formula & system & method & remark & ΔE‡ relative to the separated reactants [eV] \\
\hline
bare TiN(100) & reaction Ir(acac)3 → IrC5H7O2* + C5H7O2* + C5H7O2* (in which further bonds part too; Ir(acac)3 = tris(acetylacetonato)iridium), 1.78 nm² cell & rev-vdW-DF2//r2SCAN+rVV10 & r2SCAN+rVV10 missed its lab check on barriers; a structure isn't fully relaxed & -2.90 \\